DFT results

Task: estimate the GGA-PBEsol result for the (0 0 1) facet of frohbergite (FeTe2) (3.8 Å thin film) (remark: doubtful).
Answer: electronic DOS in a window of about ±0.2 eV centered on the Fermi energy 0.968 states/eV per atom

Task: estimate the GGA-PBEsol result for the TiSiC2(11-20) surface (P63mc) (7.9 Å thin film).
Answer: surface energy γ 1.99 J/m²

Task: estimate the GGA-PBE result for a neutral selenium vacancy defect (Vac_{Se}) in rhombohedral GeSe (32-atom cell, Ge-rich growth conditions) (remark: doubtful: it includes the strain energy of another functional's geometry).
Answer: defect formation enthalpy ΔH_f 1.35 eV

Q: What does HSE06@PBE give for the InGaAlAs3(11-20) surface (P3m1) (8.3 Å thin film)?
A: The calculated band gap E_g is 1.76 eV.

Q: What does PET-OMAD-S (machine-learned potential) give for neutral lanthanum on the gallium site (La_{Ga}) in La2GaAl2As (Imm2) (30-atom cell, chemical potentials of the pure elements)?
A: The defect formation enthalpy ΔH_f is 1.76 eV.

Task: estimate the LDA result for Zr substituting for La in LaY3Se4 (Pm-3m) (1 in 4).
Answer: substitution energy E_sub 1.29 eV

Task: estimate the GGA-PBEsol result for the Cu2TlSe2(1 0 1) surface (I4/mmm) (7.3 Å thin film).
Answer: surface energy γ 0.38 J/m²

Task: estimate the GLLB-SC result for SnGeSeTe (Pmc21) (remark: doubtful).
Answer: conduction-band effective mass 0.19 mₑ

Task: estimate the GGA-PBEsol result for NbW3C4 (Pm-3m).
Answer: calculated band gap E_g 0.00 eV

Task: estimate the PBE0@PBE result for a slab cut parallel to the (110) plane of BP (thickness ≈ 11 Å, As substituted for the outermost P).
Answer: ionization potential (IP) 6.00 eV

Q: What does GGA-PBE give for tantalum replacing titanium (Ta_{Ti}) in Sr2PbTiO6 (P4mm) (substitution level 1/4)?
A: The substitution energy E_sub is -0.20 eV.

Q: What does LDA give for ordered MgS0.25Se0.75 (R3m)?
A: The length of lattice vector a is 4.106 Å and the unit-cell edge length c is 40.29 Å.

Task: estimate the r²SCAN result for the FeNiB2(0 1 0) surface (P21/m) (7.5 Å thin film) (remark: doubtful).
Answer: ionization potential (IP) 5.31 eV

Q: What does GGA-PBE give for the TiNiSi4(11-20) surface (R-3m) (3.6 Å thin film)?
A: The work function is 4.05 eV.

Task: estimate the GGA-PBEsol result for the gamma-SnF2(0 0 1) surface (8.2 Å thin film).
Answer: mean NN distance 2.074 Å, slab thickness between the outermost nuclei 7.002 Å and shortest interatomic contact 2.071 Å

Q: What does GGA-PBEsol give for Ti4Ge2Ni5Si (C2)?
A: The average distance between Si and its 10 nearest neighbours is 2.609 Å and the average distance between Ni and its 10 nearest neighbours is 2.595 Å.

Q: What does r²SCAN give for a neutral Zn-on-P antisite in K4ZnP2 (R-3m) (28-atom cell)?
A: The average outward movement of the atoms coordinating the defect site is 0.206 Å and the maximum change in position of a host atom is 0.246 Å.

Task: estimate the GGA-PBEsol result for the (111) surface of PdRu3 (Pm-3m) (13.1 Å film) (remark: doubtful).
Answer: electronic DOS in a window of about ±0.2 eV centered on the Fermi energy 1.296 states/eV per atom

Q: What does GGA-PBEsol give for a slab cut parallel to the (0001) plane of Sb (thickness ≈ 7 Å, As substituted for the outermost Sb)?
A: The mean NN distance is 2.812 Å, the height difference Δz between the highest and lowest atoms is 4.795 Å and the distance from a substituted site to the nearest host atom in the film is 2.812 Å.

Q: What does rev-vdW-DF2 give for a slab cut parallel to the (111) plane of ScIr3 (thickness ≈ 9 Å, La substituted for the outermost Sc)?
A: The work function is 2.68 eV.

Task: estimate the GGA-PBEsol result for the zinc-blende InN(1 1 0) surface (8.8 Å thin film).
Answer: surface energy γ 1.47 J/m²

Task: estimate the rSCAN result for Ag3Pb (Fm-3m) (remark: doubtful: the cell and its end members may not have kept one structure).
Answer: enthalpy of mixing ΔH_mix with respect to pure Im-3m lead and Im-3m silver 58.50 meV/atom

Task: estimate the RPBE result for the (111) surface of Ni3Si (Pm-3m) (4.0 Å film).
Answer: work function 4.66 eV

Task: estimate the GGA-PBEsol result for the alpha-ZrSi(1 0 0) surface (10.4 Å thin film).
Answer: surface energy γ 2.58 J/m²

Q: What does SevenNet-0+D3(BJ) (machine-learned potential) give for InGa3Se2S2 (Pm)?
A: The mean atomic volume is 24.6 Å^3/atom.

Q: What does GGA-PBEsol give for the alpha-GeTe(11-20) surface (R3m) (8.3 Å thin film)?
A: The calculated E_g^dir is 0.674 eV.

Task: estimate the GGA-PBE result for the (001) surface of Hf2ZrMoPb2 (Immm) (22.7 Å film) (remark: doubtful: it includes the strain energy of another functional's geometry).
Answer: surface energy γ 0.52 J/m²

Task: estimate the revPBE result for the face-centered cubic Co(1 1 1) surface (8.1 Å thin film).
Answer: net spin moment 1.72 μB/atom

Task: estimate the r2SCAN+D3(BJ) result for a sheet of In2TeSe (Cm) (2 layers).
Answer: conduction-band effective mass 0.16 mₑ

Q: What does LDA give for a 2D slab of NiV2O6 (C2/m) (thickness of 2 layers)?
A: The net spin moment is 0.22 μB/atom.

Task: estimate the LDA result for tantalum replacing zirconium (Ta_{Zr}) in cubic Laves phase ZrMo2 (substitution level 1/8).
Answer: electronic DOS in a window of about ±0.4 eV centered on the Fermi energy 0.643 states/eV per atom

Q: What does HSE give for the (1 1 0) facet of metacinnabar (HgS) (8.3 Å thin film)?
A: The ionization potential (IP) is 6.13 eV.
Experiment gives HgS (phase not stated) an ionisation energy of 5.9 eV (photoelectric threshold).